When CHC(O)CC(C)O_ads on molybdenum (321) is calculated with rev-vdW-DF2, the shortest bond from adsorbate C to surface Mo is 2.11 Å, the shortest bond from adsorbate O to surface Mo is 2.13 Å, the longest C-C bond length within the adsorbate is 1.47 Å, the C-O bond length within the adsorbate is 1.40 Å and the C-H bond length within the adsorbate is 1.11 Å.